| crystal | symmetry | theory | intensity reflection coefficient at 450 nm [%] | intensity reflection coefficient at 550 nm [%] | intensity reflection coefficient at 633 nm [%] | intensity reflection coefficient at 650 nm [%] |
|---|---|---|---|---|---|---|
| Al2Hf3 | P42/mnm | r²SCAN | 40 | 45 | 51 | 53 |
| Sn2SrZn | P21/m | r²SCAN | 53 | 47 | 48 | 48 |